Mg4PBr5 (P-62m, no. 189), (10-10) facet, 13.6 Å thick layer by PBE0@PBE → E_vac − E_VBM 6.60 eV
titanium dioxide (TiO2) (Pnma, no. 62), (010) facet, 5.7 Å thick layer by PBEsol → E_vac − E_VBM 7.84 eV [measured: TiO2 (phase not stated): ionisation energy 7.3 eV]
gallium telluride (GaTe) (R3m, no. 160), freestanding sheet, 1-layer-thick film by LDA → E_vac − E_VBM 5.52 eV [measured: GaTe (C2/m): ionisation energy 4.95 eV]
calcium sulfate (CaSO4) (F-43m, no. 216), (110) facet, 12.0 Å thick layer by HSE06@PBE → E_vac − E_VBM 8.66 eV
ordered CdS0.5Se0.5 (R3m, no. 160), (11-20) facet, 4.2 Å thick layer by HSE06@PBE → E_vac − E_VBM 6.41 eV
B-tantalum pentoxide, (001) facet, 5.4 Å thick layer by optB86b-vdW → E_vac − E_VBM 7.66 eV
Sc2AlN3, film with its surfaces parallel to the (10-10) planes, parent-cubic {211} orientation, thickness of about 8 Å, with replacement of the outermost scandium by lutetium by PBE → E_vac − E_VBM 3.42 eV
Sc2GaAlN4 (P4/mmm, no. 123), (110) facet, 10.8 Å thick layer by PBEsol → E_vac − E_VBM 3.82 eV
ordered PbS0.8Se0.2 (I4/mmm, no. 139), (100) facet, 4.2 Å thick layer by LDA → E_vac − E_VBM 5.02 eV
MoSeTe (Pmn21, no. 31), freestanding sheet, 4L by HSEsol (remark: doubtful: the step to a band edge, which was taken from another method's bands, may not hold here) → E_vac − E_VBM 5.35 eV
beta-indium monoselenide (P63/mmc, no. 194), freestanding sheet, 2L by LDA → E_vac − E_VBM 5.74 eV
Si3H, sheet, with Cl for the outermost H by PBEsol → E_vac − E_VBM 5.45 eV
InGaAlAs3 (P3m1, no. 156), (11-20) facet, 8.2 Å thick layer by PBEsol → E_vac − E_VBM 5.11 eV
CuPt-ordered InAs0.5Sb0.5, (11-20) facet, 6.7 Å thick layer by PBEsol+D3 → E_vac − E_VBM 4.68 eV
TiPtSi (F-43m), (110) surface, 8.3 Å film by optB88-vdW → E_vac − E_VBM 4.03 eV
wurtzite CdS (P63mc), (10-10) surface, 7.1 Å film by HSE06@PBE → E_vac − E_VBM 6.56 eV [measured: CdS (P63mc): ionisation energy 7.21 eV]
SbGaSe2Te, sheet by r2SCAN+rVV10 (remark: doubtful) → E_vac − E_VBM 4.48 eV
magnesium phosphide (Mg3P2) (Pn-3m, no. 224), (111) facet, 10.4 Å thick layer by r²SCAN → E_vac − E_VBM 4.29 eV
ordered Mg0.25Cd0.75O (Cm, no. 8), (010) facet, 8.9 Å thick layer by r²SCAN → E_vac − E_VBM 5.97 eV
copper germanium selenide (Cu2GeSe3) (Cc, no. 9), (010) facet, 11.9 Å thick layer by PBEsol+D3(BJ) → E_vac − E_VBM 4.82 eV
ordered GaSe0.5S0.5 (C2/m, no. 12), freestanding sheet, 2L by rev-vdW-DF2 → E_vac − E_VBM 5.84 eV
MgSnAs2 (R3m, no. 160), (11-20) facet, 6.5 Å thick layer by PBE → E_vac − E_VBM 5.01 eV
In2CTe (R3m), (11-20) surface, 5.9 Å film by PBE → E_vac − E_VBM 4.44 eV
ordered Ge0.5Si0.5O2 (P21, no. 4), (001) facet, 21.4 Å thick layer by PBE → E_vac − E_VBM 8.08 eV
zinc germanium nitride (ZnGeN2) (P3m1, no. 156), (11-20) facet, 8.0 Å thick layer by PBE → E_vac − E_VBM 5.20 eV
Ga2TeSe (P-3m1), sheet, 3 layers by PBE+D3(BJ) (remark: doubtful) → E_vac − E_VBM 5.18 eV
Ga8Te3SeS4, sheet by LDA (remark: doubtful) → E_vac − E_VBM 5.60 eV
magnesium oxide (MgO), (110) facet, 15.0 Å thick layer by PBEsol → E_vac − E_VBM 4.70 eV [measured: MgO (Fm-3m): ionisation energy 6.7 eV (MIES)]
Bi2Te3 (R-3m), sheet, 2 layers by LDA → E_vac − E_VBM 5.20 eV [measured: Bi2Te3 (R-3m): ionisation energy 5.3 eV (photoemission threshold)]
rock-salt aluminum nitride, (110) facet, 8.6 Å thick layer by PBE+D3(BJ) → E_vac − E_VBM 4.49 eV [measured: AlN (P63mc): ionisation energy 9.5 eV (air-exposed epitaxial film, unchanged after sputter and anneal, synchrotron ARUPS)]
In4TeSeS2 (Pm), sheet, 1 layer by r2SCAN+D3(BJ) (remark: doubtful) → E_vac − E_VBM 6.05 eV
AgCuF4 (P21/c, no. 14), (001) facet, 11.4 Å thick layer by PBE → E_vac − E_VBM 6.92 eV